At the r²SCAN level, Ru4RhPt in P-6m2 shows a resistivity times mean free path, ρλ (along c) of 6.541 10⁻¹⁶ Ω m².
According to r²SCAN, BaLaCu₂Zn₂ in P-3m1 has a resistivity times mean free path, ρλ (along c) of 27.38 10⁻¹⁶ Ω m².
At the r²SCAN level, BaZnIn₃ in I-4m2 shows a resistivity times mean free path, ρλ (along c) of 25.56 10⁻¹⁶ Ω m².
At the PBEsol level, Zr₃C₂ in R-3m (on the lattice of Ta3C2) shows a resistivity times mean free path, ρλ (along c) of 14.19 10⁻¹⁶ Ω m².
According to PBEsol, BaCaAlAu₂ in I-4m2 (on the lattice of BaCaMgAu2) has a resistivity times mean free path, ρλ (along c) of 26.54 10⁻¹⁶ Ω m².
At the r²SCAN level, Hf₂RuAl₃ in R-3m shows a resistivity times mean free path, ρλ (along c) of 10.73 10⁻¹⁶ Ω m².
According to r²SCAN, LaZnSi in I-4m2 (on the lattice of LaAuSi) (remark: doubtful) has a resistivity times mean free path, ρλ (along c) of 18.04 10⁻¹⁶ Ω m².
According to PBEsol, W₅Cu in P4/mmm (on the lattice of Nb5Cu) has a resistivity times mean free path, ρλ (along c) of 11.85 10⁻¹⁶ Ω m².